First-principles data

a free-standing (101) film of 16 cation layers cut from polar orthorhombic (Pca21) Hf0.5Zr0.5O2, polar axis c, Hf and Zr in alternate planes, bare by r²SCAN+rVV10 (remark: not checked against measurements; it may have no barrier to the lower form; only metastable) → effective coordination number in cation layer 13, counted from the positively polarized surface 6.4, effective coordination number in cation layer 14, counted from the positively polarized surface 6.4, effective coordination number in cation layer 15, counted from the positively polarized surface 6.1, effective coordination number in cation layer 16, counted from the positively polarized surface 4.8